{"compound": "C3H6N6O", "space_group": "P2_1/c, monoclinic", "method": "r2SCAN+rVV10", "mh* (∥ b) [m₀]": 40}
{"compound": "C7H5AgN2", "space_group": "P2_1/c, monoclinic", "method": "r2SCAN+rVV10", "mh* (⊥ bc plane) [m₀]": 1.1, "mh* (∥ b) [m₀]": 1.8, "effective hole mass along the crystallographic c axis [m₀]": 6.8}